Calculated properties

[HSE06-D3(BJ)//r2SCAN+rVV10] F/Si(100)-(2×1) with F-Si-Si-F dimers, etch step (*Si)SnF3 + *Si-F → *Si + *Si + SnF4(g) (SnF4 leaving, with a neighbour's F; once the site has reacted with 2 F2; Sn in place of the reacting Si atom), A_cell = 1.18 nm² (remark: its k-points omit Γ, so the gap may be too wide): calculated initial thin-slab band gap including surface states = 2.09 eV, slab HOMO energy vs. vacuum before the reaction step = -7.54 eV, lowest unoccupied level of the slab relative to the vacuum level before reaction = -5.46 eV